α-cristobalite SiO₂(101) terminated by 4.9 non-geminal single silanol groups per nm², reaction O-TaCl4* + ZnEt2 → O-TaEtCl3* + ZnEtCl (ligand swap with a co-reactant; following O-H* + TaCl5 → O-TaCl4* + HCl; the grafted Ta is bonded to one O and one OH of the surface), 1.63 nm² cell; r2SCAN+rVV10; d_Ta-C (new bond, final state): 2.14 Å
Al3Zr (space group I4/mmm), interstitial Zr, D023 structure; r²SCAN (remark: this method missed its lab check on diffusion in compounds; its lowest form is Zr on Al's site plus Al interstitial); migration barrier in the basal plane: 1.93 eV; activation enthalpy of diffusion perpendicular to c, ΔHf + ΔHm, at stoichiometry and 300 °C: 5.61 eV; saddle-point energy relative to the unreconstructed defect, in the basal plane: 1.90 eV
Mo(110) (clean surface), reaction MoCl5 → MoCl4* + Cl* at a full inhibitor layer of butanethiol (bound by BuSH → C4H9S* + ½ H2; 5.9 per nm²), 1.54 nm² cell, gas at 10 Pa; transition-state theory on r2SCAN+rVV10 (remark: not checked against measurements; each molecule is taken to wait as the bound ion; from a constrained structure, not a true saddle; the adsorbed precursor is ionized, so this holds only at about one per cell; the inhibitors move aside, over an unknown barrier; the product can fall back, so it assumes a further step that takes 1 s; the top may be a constrained point on the way into the layer; with estimated vibrations); log10 of the net rate per site in s⁻¹ at 250 °C, for this reaction in the absence of competing ones: -3.9; log10 of the net rate per site in s⁻¹ at 400 °C, for this reaction in the absence of competing ones: -3.7; log10 of the net rate per site in s⁻¹ at 550 °C, for this reaction in the absence of competing ones: -5.6
gas-phase reaction Zr(NMe2)3(OPh) → Zr(NMe2)3 + OPh; a collision-limit estimate on ωB97M-V//PBE0-D3(BJ) (remark: not checked against measurements); upper-bound log10 k(p→∞) at 200 °C, with k in s⁻¹: -28.5; upper-bound log10 k(p→∞) at 300 °C, with k in s⁻¹: -20.2; upper-bound log10 k(p→∞) at 400 °C, with k in s⁻¹: -14.4
La–Hg pair (neutral atoms, isolated), lowest electronic state found; scalar-relativistic r2SCAN; energy difference ΔE between the second-lowest and lowest electronic configurations found at a separation of 1.2 Å: 0.44 eV; energy difference ΔE between the second-lowest and lowest electronic configurations found at a separation of 1.3 Å: 0.46 eV; energy difference ΔE between the second-lowest and lowest electronic configurations found at a separation of 1.4 Å: 0.37 eV; energy difference ΔE between the second-lowest and lowest electronic configurations found at a separation of 1.5 Å: 0.20 eV; energy difference ΔE between the second-lowest and lowest electronic configurations found at a separation of 1.6 Å: 0.01 eV; energy difference ΔE between the second-lowest and lowest electronic configurations found at a separation of 1.8 Å: 0.17 eV
an isolated pair of neutral C and Al atoms, lowest electronic state found, head-on collision, by centre-of-mass energy; scalar-relativistic r2SCAN (remark: not checked against measurements); minimum interatomic separation R_min in a collision at 1000 eV: 0.2804 Å; minimum interatomic separation R_min in a collision at 3000 eV: 0.1537 Å
gas-phase dissociative electron attachment e⁻ + GeMe3(OAc) → GeMe3⁻ + OAc; B2GP-PLYP-D3(BJ)//ωB97X-D3(BJ) (remark: not checked against measurements); 0 K thermochemical threshold energy: 3.31 eV
amorphous InGaZnO4 of low density (4.75 g/cm³), In atom (with a share of the trapped electrons; neighbours O at 2.15, 2.22, 2.23 and 2.23 Å; nearest metal Ga at 2.71 Å; 5.23 Å from the defect) at an O vacancy holding one H (charge -1; as H on metal; the missing O was bonded to 2 Ga and 1 Zn; nearest metals Zn at 1.7 Å, Ga at 1.7 Å, Ga at 2.9 Å, Ga at 3.5 Å and In at 3.8 Å); LAK on r2SCAN geometries (remark: such values missed their lab check, which had only other elements; a learned potential made the glass; metals trap two of the electrons, and in HSE06 such forms are almost never as stable as charge +1; the sign means little, as η is near 1); C_Q (e²qQ/h) of ¹¹⁵In: 110 MHz; electric field gradient asymmetry parameter: 0.95